Computed values

With PBEsol on HSE06 geometries, we obtain for Y on In's site in bixbyite In2O3 (Ia-3) (charge +1, spin 1/2, on the In site with 6 O at a mean 2.19 Å, about C2 symmetry) a net spin on all the In atoms of -0.02 electrons, a net spin on all the O atoms of 1.02 electrons and a net spin on all the Y atoms of 0.00 electrons.